Computed values

[HSE06] monoclinic ZrO2 (P21/c), S on O's site, in its lowest form at each charge (remark: not checked against measurements): transition level above valence band (0/-1) = 5.10 eV, pressure coefficient of the transition level's height above the valence band (0/-1) = 13 meV/GPa, pressure coefficient of the transition level's depth below the conduction band (0/-1) = -17 meV/GPa